{"compound": "Ga3AlPSb3", "space_group": "Amm2", "system": "with the lattice vectors of Ga3AlPAs3", "method": "DFT-r2SCAN", "remark": "without LO-TO splitting", "highest Γ-point phonon frequency [cm⁻¹]": 435}
{"compound": "TiSi4C5", "space_group": "Imm2", "method": "DFT-r2SCAN", "remark": "without LO-TO splitting", "highest Γ-point phonon frequency [cm⁻¹]": 865}
{"compound": "Zn2PdNi", "space_group": "P4/mmm", "method": "DFT-PBEsol", "remark": "without LO-TO splitting", "highest Γ-point phonon frequency [cm⁻¹]": 249}
{"compound": "Sr2Mg2Zn2Si3Ge", "space_group": "C2", "method": "DFT-r2SCAN", "remark": "without LO-TO splitting", "highest Γ-point phonon frequency [cm⁻¹]": 383}
{"compound": "BaSrCa2Sb2O", "space_group": "I4mm", "system": "-2.4% biaxial strain parallel to (001)", "method": "DFT-PBEsol", "remark": "without LO-TO splitting", "highest Γ-point phonon frequency [cm⁻¹]": 306}
{"compound": "Ta3Cr2", "space_group": "I4/mmm", "method": "DFT-HSE06", "remark": "without LO-TO splitting", "highest Γ-point phonon frequency [cm⁻¹]": 290}
{"compound": "BaCaZn2In2", "space_group": "P-3m1", "method": "PET-OMat-S (machine-learned potential)", "remark": "without LO-TO splitting", "highest Γ-point phonon frequency [cm⁻¹]": 181}
{"compound": "As2OSeS", "space_group": "P1", "system": "-2.4% biaxial strain in the (010) plane", "method": "r2SCAN+D3(BJ)", "remark": "without LO-TO splitting", "highest Γ-point phonon frequency [cm⁻¹]": 739}
{"compound": "ZrMo2N", "space_group": "P4/nmm", "system": "with the lattice vectors of ZrNb2N", "method": "DFT-HSE06", "remark": "without LO-TO splitting", "highest Γ-point phonon frequency [cm⁻¹]": 496}
{"compound": "antifluorite dimagnesium carbide", "method": "DFT-PBEsol", "remark": "without LO-TO splitting", "highest Γ-point phonon frequency [cm⁻¹]": 405}
{"compound": "InCu", "space_group": "P63/mmc", "method": "DFT (LDA)", "remark": "without LO-TO splitting", "highest Γ-point phonon frequency [cm⁻¹]": 256}
{"compound": "ordered Hg0.25Cd0.75Te", "space_group": "Amm2", "method": "Stillinger-Weber (force field)", "remark": "without LO-TO splitting", "highest Γ-point phonon frequency [cm⁻¹]": 201}